First-principles data

Zr4Ni2S in C2/m, No. 12 / r2SCAN / formation enthalpy -0.8 eV per atom